LiY2Ag [P4/mmm] by r²SCAN+SOC => electronic DOS in a window of about ±0.2 eV centered on the Fermi energy 0.709 states/eV per atom, ⟨vF⟩ 4.052 10⁵ m/s
LN-type ZnSnO3 by rigid-ion Morse (force field) => atomic volume 11.0 Å³/atom